r2SCAN+rVV10 predicts that the reaction Ge-H* + MoCl5 → Ge-Cl* + MoHCl4 on dimerized Ge(100)-(2×1) surface saturated with one H atom per dimer atom (cell footprint 1.28 nm²) has a Ge-Cl distance at the transition state (a bond that the reaction forms) of 2.44 Å, a Mo-H distance at the transition state (a bond that the reaction forms) of 1.76 Å, a Ge-H distance at the transition state (a bond that the reaction breaks) of 1.93 Å and a lower bound on the transition state's imaginary frequency of 52 cm-1.